Simulation summary

At the SCAN level, the (11-20) surface of GaAl2PAs2 (space group P3m1) (5.9 Å film) shows a CBM depth below vacuum of 5.08 eV.

At the mBJ level, AlIn3N4 (space group P3m1) shows a theoretical electronic band gap of 1.17 eV.

According to r2SCAN, a (11-20)-oriented Sn2SSe surface (space group R-3m) (6.3 Å thick layer) has a work function φ of 4.15 eV.

According to PBEsol, Ge2Si (space group P3m1) has a lattice constant a of 3.959 angstrom and a c lattice constant of 19.38 angstrom.

According to PBEsol, a 2D sheet of Pb4Te3Se has a CBM depth below vacuum of 3.58 eV.

According to LDA, a slab cut parallel to the (010) plane of CaZrSi2 (thickness ≈ 8 Å, indices referred to the ordered cell) has a work function φ of 3.82 eV.

At the PBE level, Cd2SnS3 (space group P2_1/m) shows a mass per unit volume of 5.495 g cm⁻³, a lattice constant a of 6.849 angstrom, a lattice parameter b of 3.986 angstrom, a c lattice constant of 9.735 angstrom, an angle between the a and c axes of the conventional cell of 90.01 degrees and a mean interatomic distance between cadmium and its 6 nearest neighbouring atoms of 2.772 angstrom.

At the LDA level, a neutral As vacancy (site 6 of 6) in Ga7AlAs8 (space group Pm) (32-atom cell) shows a theoretical widest band gap in the vicinity of the Fermi level of 0.295 eV and a theoretical highest occupied to lowest unoccupied eigenvalue gap of 0.000 eV.

At the PBE level, the (11-20) surface of Cd4SeTe3 (space group R3m) (4.6 Å film) shows a surface formation energy of 0.16 J m-2.

At the PBE+D3(BJ) level, AlCu (space group Pmmn) shows an electronic density of states near the Fermi level (within about 0.2 eV) of 0.256 states/eV per atom and an avg. Fermi velocity vF of 8.456 10⁵ m/s.

At the PBE level, NiRuSi4 (space group P4/mmm) (remark: doubtful: the cell and its end members may not have kept one structure) shows a mixing enthalpy with respect to Fm-3m NiSi2 and Fm-3m RuSi2 of -54.81 meV per atom.

According to PBE+D3(BJ), a 2D sheet of AsP (space group C2) (3-layer slab) has a mean nearest-neighbour distance of 2.308 angstrom, a vertical distance between the top and bottom atoms of 12.94 angstrom and an average interlayer spacing of 5.234 angstrom.